* amorphous Ga-Zn oxide (Ga:Zn = 5:1), Ga atom (bonded to 5 O; to 6 O without the defect; 2.44 Å from the defect) at an O vacancy with one H 4.0 Å away (charge +1; as H on metal; the missing O was bonded to 3 Ga; the metals nearest to the vacant site are Ga at 1.7 Å, Ga at 2.1 Å, Ga at 2.4 Å, Ga at 3.0 Å and Ga at 3.4 Å): LAK on r²SCAN geometries (remark: such values missed their lab check; a learned potential made the glass; includes a lasting rearrangement of the glass) ⁷¹Ga quadrupolar coupling constant C_Q 12.9 MHz
* In-Ga-Zn oxide (amorphous, 1:4:1 metal atomic ratio), Ga atom (bonded to 4 O; 3.40 Å from the defect) at an O vacancy with one H 2.6 Å away (charge -1; as H on metal; the missing O was bonded to 1 In and 2 Ga; the metals nearest to the vacant site are Ga at 1.4 Å, In at 1.9 Å, Ga at 2.1 Å, Zn at 3.1 Å and Ga at 3.4 Å): HSE06 on r²SCAN geometries (remark: such values missed their lab check; a learned potential made the glass; metals trap two of the electrons, and in HSE06 such forms are almost never as stable as charge +1) ⁷¹Ga quadrupolar coupling constant C_Q 23.3 MHz
* amorphous Ga-Zn-O with Ga:Zn = 2:1, Ga atom (bonded to 5 O; 3.44 Å from the defect) at an O vacancy (charge 0; the missing O was bonded to 2 Ga and 1 Zn; nearest metals Ga at 1.4 Å, Ga at 1.5 Å, Zn at 2.1 Å, Zn at 3.1 Å and Ga at 3.1 Å): HSE06 on r²SCAN geometries (remark: such values missed their lab check; a learned potential made the glass) ⁷¹Ga quadrupolar coupling constant C_Q 20.3 MHz
* amorphous In-Ga-O with In:Ga = 1:5, Ga atom (bonded to 4 O; 3.11 Å from the defect) at interstitial H (charge +1; as a hydroxyl; nearest metals Ga at 2.5 Å, Ga at 2.6 Å, In at 2.8 Å, Ga at 2.8 Å and Ga at 2.8 Å): r²SCAN (remark: such values missed their lab check; a learned potential made the glass; includes a lasting rearrangement of the glass) ⁷¹Ga quadrupolar coupling constant C_Q -27.9 MHz, asymmetry η<sub>Q</sub> of the quadrupole coupling tensor 0.78
* amorphous Ga-Zn-O with Ga:Zn = 1:1, Ga atom (bonded to 5 O; 3.31 Å from the defect) at interstitial H (charge -1; as a hydroxyl; nearest metals Zn at 2.3 Å, Zn at 2.5 Å, Zn at 2.6 Å, Zn at 2.6 Å and Ga at 2.8 Å): LAK on r²SCAN geometries (remark: such values missed their lab check; a learned potential made the glass; metals trap two of the electrons) ⁷¹Ga quadrupolar coupling constant C_Q 10.8 MHz
* amorphous Ga<sub>2</sub>O<sub>3</sub>, Ga atom (bonded to 4 O; 3.95 Å from the defect) at an O vacancy (charge 0; the missing O was bonded to 2 Ga; nearest metals Ga at 1.4 Å, Ga at 1.6 Å, Ga at 2.7 Å, Ga at 3.6 Å and Ga at 3.6 Å): HSE06 on r²SCAN geometries (remark: such values missed their lab check; a learned potential made the glass) ⁷¹Ga quadrupolar coupling constant C_Q -17.2 MHz
* amorphous In-Ga-O with In:Ga = 1:2, Ga atom (bonded to 4 O; 3.28 Å from the defect) at an O vacancy (charge 0; the missing O was bonded to 2 In and 1 Ga; nearest metals In at 1.6 Å, Ga at 1.8 Å, In at 2.7 Å, Ga at 3.0 Å and Ga at 3.3 Å): HSE06 on r²SCAN geometries (remark: such values missed their lab check; a learned potential made the glass; the sign means little, as η is near 1) ⁷¹Ga quadrupolar coupling constant C_Q -15.8 MHz
* amorphous In-Ga-Zn oxide (In:Ga:Zn = 2:3:1), Ga atom (bonded to 4 O; 3.96 Å from the defect) at an O vacancy (charge 0; the missing O was bonded to 1 In and 2 Ga; nearest metals Ga at 1.6 Å, In at 1.7 Å, Ga at 2.8 Å, Ga at 3.2 Å and Ga at 3.6 Å): r²SCAN (remark: such values missed their lab check; a learned potential made the glass; includes a lasting rearrangement of the glass) ⁷¹Ga quadrupolar coupling constant C_Q 21.0 MHz, asymmetry η<sub>Q</sub> of the quadrupole coupling tensor 0.39